{"formula": "MgSc₃Pd₂", "sg": "P4/mmm", "case": "(110) face, 7.1 Å thick layer", "xc": "r2SCAN+D3(BJ)-ATM", "workfunction [eV]": 3.65}
{"formula": "Ca₂MgAsSb", "sg": "Cmc2₁", "case": "(100) face, 6.6 Å thick layer", "xc": "HSE06", "surface energy per unit area [J/m^2]": 0.88}
{"formula": "Mg₅Y", "sg": "R32", "case": "neutral interstitial C atom, magnesium-rich, 24 atoms/cell", "xc": "optB88-vdW", "remark": "doubtful: it includes the strain energy of another functional's geometry", "energy of formation [eV]": 0.25}
{"formula": "Zr₄PtAg", "sg": "P4/mmm", "case": "(101) face, 9.5 Å thick layer", "xc": "HSE06", "D(E) averaged from about 0.2 eV below to about 0.2 eV above E_F [states/eV per atom]": 0.636}
{"formula": "LaIrRhAs₂", "sg": "P4/nmm", "xc": "r2SCAN+D3(BJ)-ATM+SOC", "D(E) averaged from about 0.2 eV below to about 0.2 eV above E_F [states/eV per atom]": 0.673}
{"formula": "BaMgRu₂O₈", "sg": "I4̄", "xc": "r2SCAN", "remark": "doubtful: the cell and its end members may not have kept one structure", "mixing energy relative to BaRuO₄ and MgRuO₄ in the I41/a structure [meV atom⁻¹]": 115.4}
{"formula": "Ba₂CaCu₂ZnO₆", "sg": "P4/mmm", "case": "(101) face, 7.3 Å thick layer", "xc": "r2SCAN", "workfunction [eV]": 3.76}
{"formula": "Ga₃Al₃P₅As", "sg": "P2", "case": "neutral Ga-on-P antisite defect (site 1 of 3), pure-element reservoirs, 24-atom supercell", "xc": "PBEsol", "remark": "doubtful", "energy of formation [eV]": 2.59}
{"formula": "BaCu₂Si", "sg": "R3̄m", "case": "substitutional Li impurity at the Cu site, 1 in every 16 substituted", "xc": "r2SCAN+rVV10", "substitution energy E_sub [eV]": 0.01}
{"formula": "Na₃LiN₁₂", "sg": "C2/m", "xc": "r2SCAN+D3(BJ)", "theoretical band gap [eV]": 4.40}
{"formula": "Ca₂IrPd₃Sn₄", "sg": "P4̄m2", "case": "substitutional Sr impurity at the Ca site, 1 in every 8 substituted", "xc": "SOGGA", "D(E) averaged from about 0.4 eV below to about 0.4 eV above E_F [states/eV per atom]": 0.478}
{"formula": "Ca2Br3Cl", "sg": "Pm", "case": "Bi substituting for Ca (next to 5 Br and 1 Cl), 1 in 8", "xc": "HSE06@PBE", "theoretical largest energy gap near the Fermi level [eV]": 2.458, "theoretical energy gap between occupied and unoccupied states [eV]": 1.677, "total magnetization of the cell [Bohr magnetons]": 1, "maximum atom-resolved spin moment [Bohr magnetons]": 0.315}
{"formula": "Ta₁₆AgAu", "sg": "C2/m", "xc": "HSE06", "theoretical band gap [eV]": 0.00}
{"formula": "BaAgSbSe3", "sg": "P21/m", "case": "(010) surface, 8.5 Å film", "xc": "HLE17", "E_vac − E_CBM [eV]": 4.12}
{"formula": "Ba₂Nb₅O₉", "sg": "P4/mmm", "case": "substitutional Na impurity at the Nb site (5-fold site), 1 in every 10 substituted", "xc": "r2SCAN", "a-axis lattice constant [Å]": 4.189, "c lattice constant [Å]": 12.32, "mean distance between the dopant and its 5 nearest neighbours [Å]": 2.172, "per-atom volume change ΔV/V_0 [%]": 1.126}
{"formula": "Sr2CuO2Cl2", "sg": "I4/mmm", "case": "neutral Cl vacancy, 35-atom cell", "xc": "PBEsol", "D(E) averaged from about 0.4 eV below to about 0.4 eV above E_F [states/eV per atom]": 0.096}